Simulation summary

At the r2SCAN level, Ga<sub>32</sub>As<sub>8</sub>P<sub>23</sub>N (P-42m) (gap: HSE06, wavelength: 589, thickness: 500) shows a calculated Kane energy at the minimum direct band gap of 2.77 eV.

According to r2SCAN, the (100) surface of HfTa2C2 (Fddd) has an E<sub>vac</sub> − E<sub>F</sub> of 3.78 eV.